[PBE] Li4AlTaO6 [#38], neutral missing Li atom (5-fold site), 36-atom supercell: net μ_spin per cell = 1 Bohr magnetons, largest local magnetic moment (spin contribution) = 0.230 Bohr magnetons
[PBE] cerium monosulfide [#225], (110) face, 4.0-Å-thick slab (remark: doubtful): density of states within about 0.2 eV of the Fermi energy = 5.106 states/eV per atom